Calculated properties

We ran PET-MAD (a learned potential, unrelaxed) on the amorphous Ti0.33(Si,Ge)0.67 contact to Si0.5Ge0.5 with Ge replaced by S at film site 1 (neighbouring atoms 1 Ti, 3 Ge and 1 Si, sample 1) and found that its bulk-to-site segregation energy is -1.11 eV.